Calculated properties

(010)-oriented GaAl2AsSb2 surface in Imm2, 6.4 Å film by r²SCAN → specific surface energy 0.73 J/m2
TaNbFe4Al2 in R-3m by GGA-PBE (remark: doubtful: the gap is so narrow that the bands may be inverted) → hole effective mass mh* harmonically averaged over directions 0.507 m0
Pt3TeSe5 in Cm by r2SCAN+rVV10 → mean density of states in a window of roughly ±0.4 eV centred on EF 0.255 states/eV per atom
CuPt-ordered GaAlAs2 in R3m, (11-20) surface, 18.0 Å film by HSE06@PBE → EA 3.98 eV
GaAlSbAs in R3m, (11-20) surface, 6.3 Å film by r2SCAN+D3(BJ) (remark: doubtful: it includes the strain energy of another functional's geometry) → specific surface energy 0.82 J/m2
vanadium dioxide(R), (100) surface plane, 11.3 Å film by HSE → computed bandgap 0.00 eV; vs experiment: bulk VO2 (phase not stated): band gap = 0.6 eV (approximate value)
lanthanum oxysulfide in C2/m, under +1.2% of biaxial strain in the (10-10) plane by GGA-PBE → computed width of the largest electronic gap close to EF 3.037 eV, computed energy separation between the highest filled and lowest empty states 3.037 eV
CoNiAl2 in Imm2, V_Co^0 (site 3 of 3), 24-atom cell, from the pure elements by MACE-MPA-0 (machine-learned potential) → formation energy 0.98 eV